{"compound": "InGaZnO4 quenched into the amorphous state at 270 K ps⁻¹", "system": "O atom (bonded to 2 In and 1 Ga; 2.20 Å from the defect) at interstitial H (charge +1; as a hydroxyl; nearest metals Ga at 2.6 Å, Zn at 2.7 Å, In at 2.7 Å, In at 3.0 Å and In at 3.0 Å)", "method": "HSE06 on r2SCAN geometries", "remark": "such values missed their lab check; a learned potential made the glass; includes a lasting rearrangement of the glass", "¹⁷O QCC (C_Q) [MHz]": 4.95}